Simulation summary

Compound & Symmetry & Method & Remark & Surface area fraction of the dominant form on the equilibrium crystal shape [%] \\
\hline
Y4ZrN5 & I4/m, No. 87 & r²SCAN & 100% if the elements aren't told apart & 66 \\